Computed values

[rev-vdW-DF2] SiH3CH3 adsorbed on Si-terminated IrSi(011) (axes b < a < c) precovered with 2.5 CH2CHCH2 per nm², simulation cell of 1.57 nm² in the surface plane: d_C–H of the adsorbed species = 1.10 angstrom, d_C–Si of the adsorbed species = 1.88 angstrom, longest silicon-hydrogen bond length in the adsorbate = 1.50 angstrom
[r2SCAN with half a core hole] amorphous InGaZnO_x (In/Ga/Zn molar ratio 1/3/6), O atom (neighbours Zn at 1.87 Å (which has 4 O), Zn at 1.91 Å (4 O), Zn at 1.92 Å (4 O)), quenched structure 7, no defects, broadening of 1 eV, energy axis shifted so the ZnO peak matches experiment (remark: not checked against measurements; a learned potential made the glass): X-ray absorption cross-section σ at O K-edge peak 1 of 3 = 0.78 Mb, O K-edge XAS peak cross-section (peak 2 of 3) = 1.20 Mb, O K-edge XANES intensity at the top of peak 3 of 3 (as a cross section) = 0.52 Mb
[DFT (r2SCAN)] C substituting for Si at the coincidence interface of C54 TiSi2(001) with N-terminated TiN(111), one solute in every 1.38 nm², 7:19 surface cells coincident, 4.2° twist, TiN lattice strained by -3.1% and -3.6%, axes ordered from a (shortest) to c (longest) (remark: not checked against measurements; an idealized interface, with no sites tried inside the TiN; the solute relaxes over 1 Å off that site): segregation energy from its most stable form, off the lattice sites beside an empty Si site, in bulk TiSi2 (negative if bound) (most stable site) = -2.74 eV
[DFT (PBEsol)] otherwise H-passivated (110) surface of Si, band of the Si-H stretch of SiH bonded to three Si (one mode per cell) beside the reacting site before the step SiH2Cl2(g) → SiHCl2* + H* (at two bonded surface atoms (bare Ge and bare Ge)), lateral cell size 1.3 nm² (remark: not checked against measurements; rough, from few k-points): infrared band strength per cell, summed over the two in-plane axes = 48 km/mol
[hybrid DFT (HSE06)] cubic Y2O3, complex formed by F on the O site and Si on the Y site, charge-state-specific ground-state geometry (remark: its two charges lie on unlike sites or axes; not checked against measurements): (2+/0) CTL above the VBM = 4.32 eV, d(ET − EV)/dp, +2/0 level = 28 meV/GPa, pressure coefficient of EC − ε(+2/0) = 1 meV/GPa
[DFT (r2SCAN)] the Rh2Si-terminated MnP-type RhSi(101) / 7 atomic planes of N-terminated rock-salt TiN(111) / Rh2Si-terminated MnP-type RhSi(101) junction, listed from the bottom up, matched at 4:14:4 surface cells, strained by up to 3.8%, each crystal's close-packed rows turned from the last one's by 8° then 8°, the two leads aligned (remark: this method missed its lab check; an idealized interface; a lower structure may exist): work of adhesion between the lower RhSi and the TiN = 1.94 J m-2
[LC-ωPBE-D3(BJ)/SMD//B3LYP-D4] oxidation of the Si-Si linkage in SiH(SiH3)2-SiH3 (a molecular model of silicon) in aqueous media with H2O2 as the oxidant, no further explicit waters, etchant at 1 mol/L, one-step oxidation (remark: this method missed its lab check): free energy of the pre-reaction complex with respect to the isolated reactants at 25 °C = 24.7 kJ mol⁻¹, GTS − G_reactants (separated reactants) for making 2 Si-O bonds and breaking Si-Si and O-O, at 25 °C = 176.1 kJ mol⁻¹, ΔG of the product complex vs. separated reactants (25 °C) = -452.3 kJ mol⁻¹
[HSE06-D3(BJ)//r2SCAN+rVV10] GaF3(01-12) at its fivefold site, reaction Ga* + F* + Hdmae(g) → Ga(dmae)* + HF(g) (dmae = 2-dimethylaminoethoxide) at a top Ga atom (originally bonded to 5 F), 2.01 nm² cell (remark: not checked against measurements): energy change on ligand uptake = -1.38 eV
[DFT (r2SCAN)] antipolar orthorhombic ZrO2 (Pbca) with Al substituting 6.25% of cation sites and 1.56% compensating O-site vacancies, dopants ordered plane by plane into adjacent cation planes perpendicular to the polar phase's b axis, relaxed lattice, Zr30Al2O63 simulation cell (remark: not checked against measurements): minimum pseudocubic lattice parameter = 5.035 angstrom, intermediate pseudocubic lattice parameter = 5.083 angstrom, long-axis lattice parameter of the pseudocubic cell = 5.242 angstrom
[G0W0@ωB97X-D3(BJ)//ωB97X-D3(BJ)] gaseous CrO, name: chromium monoxide (remark: not checked against measurements): binding energy of occupied level 7 counted down from the HOMO, degenerate levels counted once = 11.8 eV, binding energy of occupied level 8 counted down from the HOMO, degenerate levels counted once = 12.1 eV, binding energy of occupied level 9 counted down from the HOMO, degenerate levels counted once = 12.3 eV, binding energy of occupied level 10 counted down from the HOMO, degenerate levels counted once = 26.5 eV, binding energy of occupied level 11 counted down from the HOMO, degenerate levels counted once = 27.2 eV
[PBEsol ΔSCF on r2SCAN+rVV10 geometries] Ge(100)-2×1 surface saturated with H–Ge–Ge–SH dimers, all oriented the same way within a row, Zn atom (in C2H5Zn; bonded to C, and to 2 S of the surface) of the adsorbed product of the step S-H* + ZnEt2 → S-ZnEt* + C2H6, adsorbed at an areal density of 0.78/nm² (remark: not checked against measurements; the product may have lower forms): core-level Zn 2p3/2 binding-energy shift relative to Zn bonded to 2 C in gaseous ZnEt2 = -1.57 eV
[r2SCAN+rVV10] Al adatom on free-standing 1H-WSe2 monolayer with a WSe_3 vacancy cut from the upper face, one W removed with three of its Se neighbours, adsorbed from above: nearest-neighbor Al–Se distance = 2.77 angstrom